Calculated properties

According to RPBE//rev-vdW-DF2, the elementary step HCOOH* → HCO* + OH* over Mo(110) at a (Cp) precoverage of 2.3 per nm² (1.75 nm² cell) (remark: the clean surface's cell may differ in width) has a transition-state destabilization relative to the clean surface, both energies referenced to the gas (positive = less stable) of 0.29 eV.
At the optB88-vdW//rev-vdW-DF2 level, the reaction Rh(hfac)(CO)2* + O* → Rh(hfac)(CO)* + CO2* on Rh(211) precovered with 5.6 O per nm² (1.78 nm² cell, hfac: hexafluoroacetylacetonate) (remark: the same calculation in rev-vdW-DF2 missed its lab check on clean surfaces' barriers; the barrier may be too high, as the path starts above the reactants' lowest state; the clean surface's value is doubtful; the barrier may be too low, as DFT didn't follow the whole path; it binds differently on the clean surface; the clean surface's cell may differ in width) shows a transition-state destabilization relative to the clean surface, both energies referenced to the gas (positive = less stable) of 2.63 eV.
According to r²SCAN+rVV10//rev-vdW-DF2, the reaction Ir(MeCp)(cod)* → Ir(MeCp)* + cod* on Ir(111) precovered with 1.2 (MeCp) per nm² (1.61 nm² cell, cod: 1,5-cyclooctadiene) (remark: the same calculation in rev-vdW-DF2 missed its lab check on clean surfaces' barriers; a lower path, on which other bonds change too, may exist; DFT didn't follow the whole path; it binds differently on the clean surface; the clean surface's value is doubtful) has a transition-state destabilization relative to the clean surface, both energies referenced to the gas (positive = less stable) of 0.63 eV.
At the optB88-vdW//rev-vdW-DF2 level, the elementary step CH$_{3}$OH(ad) → CH$_{3}$O(ad) + H(ad) on acac-modified Ru(0001) (ligand density 2.5 nm⁻²) (1.59 nm² cell, acac: acetylacetonate) (remark: the same calculation in rev-vdW-DF2 missed its lab check on clean surfaces' barriers; the clean surface's cell may differ in width) shows a transition-state destabilization relative to the clean surface, both energies referenced to the gas (positive = less stable) of -0.11 eV.
According to RPBE//rev-vdW-DF2, the reaction SiH3CH3* → CH3* + SiH3* on Co/Si-terminated CoSi(100) precovered with 6.8 CH3 per nm² (1.17 nm² cell) (remark: the layer rearranges into a higher form than its reference, and a lower one may exist; the clean surface was searched harder than the layer; the clean surface's value is doubtful) has a transition-state destabilization relative to the clean surface, both energies referenced to the gas (positive = less stable) of 1.79 eV.
According to optB88-vdW//rev-vdW-DF2, the dissociation of adsorbed WBr5 into adsorbed WBr4 and Br on Cl-covered, Si-terminated tetragonal WSi2(112) (6.4 Cl nm⁻²) (cell cross-section 1.24 nm^2) (remark: the same calculation in rev-vdW-DF2 missed its lab check on clean surfaces' barriers; the layer has a lower arrangement that the search missed; the surface itself rearranges; the layer rearranges into a higher form than its reference, and a lower one may exist; may include a further rebuilding of the surface; it binds differently on the clean surface) has a transition-state destabilization relative to the clean surface, both energies referenced to the gas (positive = less stable) of 2.59 eV.
According to RPBE//rev-vdW-DF2, the elementary step SiH$_{2}$I$_{2}$* → SiHI$_{2}$* + H* on the Si termination of TaSi$_{2}$(10-12) at 9.2 nm⁻² Cl precoverage (1.53 nm² cell) (remark: the layer has a lower arrangement that the search missed; the surface itself rearranges; counts from the reactant's rearranged layer; the top may be too high, as its layer is in a higher form than the reactant's; may include a further rebuilding of the surface; the layer is metastable; it binds differently on the clean surface; the clean surface's value is doubtful) has a transition-state destabilization relative to the clean surface, both energies referenced to the gas (positive = less stable) of 3.31 eV.
At the r²SCAN+rVV10//rev-vdW-DF2 level, the elementary step SiH$_{2}$I$_{2}$* → SiHI$_{2}$* + H* on the Si termination of CoSi$_{2}$(111) at 6.3 nm⁻² I precoverage (1.12 nm² cell) (remark: the same calculation in rev-vdW-DF2 missed its lab check on clean surfaces' barriers; the layer has a lower arrangement that the search missed; the clean surface's value is doubtful) shows a transition-state destabilization relative to the clean surface, both energies referenced to the gas (positive = less stable) of 0.58 eV.